First-principles data

crystal & theory & calculated band gap [eV] & measured \\
\hline
zincblende scandium nitride & GW (G0W0 from PBEsol) & 3.4 & ScN (Fm-3m): band gap 0.9 eV \\